We ran DFT (PBEsol) on Hf4Ta11NbC12 (space group R3m) and found that its DOS within ~0.4 eV of EF is 0.420 states/eV per atom.

We ran r2SCAN+rVV10 on Se on the As site in Rb2AsP2 (space group Fmmm) (substituted fraction x = 1/6) and found that its cell spin magnetic moment is 1 μB and its maximum local spin moment is 0.100 μB.

We ran HSE12s on Sc2AsSb (space group P4/mmm) and found that its DOS within ~0.4 eV of EF is 0.094 states/eV per atom.

When the (11-20) surface of Ni2CuIn2 (space group P3m1) (8.4 Å film) is calculated with hybrid DFT (HSE06), the DOS within ~0.2 eV of EF is 0.448 states/eV per atom.

We ran r2SCAN+SOC on a Zn5Au(1 0 0) slab (space group P21/m) (film 7.7 angstroms in thickness) and found that its DOS within ~0.2 eV of EF is 0.346 states/eV per atom.

When an InNiRbCl6(11-20) slab (space group P312) (film 12.7 angstroms in thickness) is calculated with hybrid DFT (HSE06), the maximum local spin moment is 1.710 μB.

When a neutral Y-on-Sc antisite in Y2Sc2Ge2N (space group I4/mmm) (35-atom cell, from the pure elements) is calculated with PET-MAD-S 1.6 (machine-learned potential), the defect formation energy is 0.77 eV.

When Zn on the Cu site (site 1 of 4) in Cu4Pt5 (space group P1) (substituted fraction x = 1/16) is calculated with DFT (PBEsol), the energy of substitution is -0.74 eV.

We ran hybrid DFT (HSE06) on a (10-10) film of BaCu2Al (about 7 Å thick (on the ordered crystal's own axes)) and found that its DOS within ~0.2 eV of EF is 0.442 states/eV per atom.

We ran DFT-LDA on neutral antisite Sb on the In sublattice (site 2 of 3) in AlIn5Sb6 (space group P-4m2) (cell size N_atoms = 24) and found that its theoretical energy gap between occupied and unoccupied states is 0.000 eV.

We ran DFT (r2SCAN) on the (11-20) surface of SrSn2As2 (space group R-3m) (8.4 Å film) and found that its surface energy is 0.56 J m⁻².

We ran rigid-ion Morse (force field) on a K2NiF4-type ZrBa2O4(1 0 0) slab (film 8.3 angstroms in thickness) and found that its surface energy is 1.20 J m⁻².

When Sn on the Ni site in nickel diselenide (space group I41/amd) (substituted fraction x = 1/8) is calculated with DFT (PBEsol), the DOS within ~0.4 eV of EF is 0.471 states/eV per atom.

We ran hybrid DFT (HSE06) on the (110) surface of Ta4WRu (space group P4/mmm) (6.8 Å film) and found that its work function φ is 4.72 eV.

We ran hybrid DFT (HSE06) on Pt3La3P2 (space group Cmcm) (remark: doubtful: it includes the strain energy of another functional's geometry) and found that its E_f is -1.41 eV per atom.

When a Ga2Au8Sc(0 0 1) slab (space group C2/m) (film 19.4 angstroms in thickness) is calculated with HISS (remark: doubtful: it includes the strain energy of another functional's geometry), the surface energy is 0.86 J m⁻².

We ran PET-OMat-S (machine-learned potential) on a HgIn4Se3(1 1 0) slab (space group Pmn21) (film 12.0 angstroms in thickness) and found that its surface energy is 0.22 J m⁻².

We ran DFT (PBEsol) on a Ni6RhZr2(0 0 1) slab (space group C2/m) (film 6.0 angstroms in thickness) and found that its work function φ is 4.96 eV.

We ran DFT (r2SCAN) on the (111) surface of Mg2Rh6C (space group Fm-3m) (13.6 Å film) and found that its surface energy is 1.99 J m⁻².

When CsAuC2 (space group P4/mmm) is calculated with PET-MAD-S 1.6 (machine-learned potential), the V/N is 29.8 A^3/atom.

When Cl on the O site (site 1 of 2) in RhRb4O5 (space group I4) (substituted fraction x = 1/15) is calculated with DD-r2SCANH (remark: doubtful), the theoretical widest band gap in the vicinity of the Fermi level is 1.329 eV.

We ran DFT (PBEsol) on a neutral Hf vacancy (10-fold site) in a sheet of Hf3Se2 (20-atom cell) and found that its work function φ is 4.28 eV.

When ordered MnAsSe2.5S1.5 (space group P1) is calculated with MACE-MPA-0 (machine-learned potential) (remark: doubtful: it includes the strain energy of another functional's geometry), the energy relative to the composition-weighted average of MnAsSe4 and MnAsS4 in their C2/m forms is -3.395 meV atom⁻¹.

We ran HSEsol on an iron(II) niobate(0 1 0) slab (space group C2/m) (film 3.7 angstroms in thickness) and found that its maximum local spin moment is 3.495 μB.

We ran DFT (r2SCAN) on a nanosheet of MnAsSe4 and found that its DOS within ~0.4 eV of EF is 0.284 states/eV per atom, its spin polarization ratio near the Fermi energy is 5.55 % and its maximum local spin moment is 3.127 μB.

We ran vdW-DF3-opt1 on a CsCl-type AlY(1 1 0) slab (film 7.6 angstroms in thickness) and found that its work function φ is 3.84 eV.

We ran r2SCAN+rVV10 on the (11-20) surface of PdTe (space group R3m) (22.1 Å film) and found that its DOS within ~0.2 eV of EF is 0.383 states/eV per atom.

When AlAu2Ag4Cu2 (space group Cm) is calculated with r2SCAN+D3(BJ)-ATM+SOC, the theoretical band gap is 0.00 eV.

When a neutral vacant Pd site (site 3 of 5) in Sn3CuPd12 (space group P4/mmm) (cell size N_atoms = 32) is calculated with r2SCAN+SOC, the DOS within ~0.4 eV of EF is 0.632 states/eV per atom.

When an Au2GeBi2(1 1 0) slab (space group P-1) (film 7.7 angstroms in thickness) is calculated with DFT (PBEsol), the DOS within ~0.2 eV of EF is 0.399 states/eV per atom.

When Sn substituting for V in Rb2CuVS4 (space group Fddd) (1 in 4) is calculated with DFT (r2SCAN), the a-axis length is 5.560 angstrom, the b lattice parameter is 13.37 angstrom, the c-axis lattice parameter is 23.70 angstrom, the ⟨dNN⟩ (dopant site, 4-fold coordination) is 2.382 angstrom and the relative change in volume per atom is 2.449 %.

We ran TM on neutral antisite Si on the Mg sublattice (8-fold site) in Mg5Sr2Si3 (space group P4mm) (30-atom host supercell, chemical potentials taken from the elemental phases) (remark: doubtful: it includes the strain energy of another functional's geometry) and found that its defect formation energy is 0.46 eV.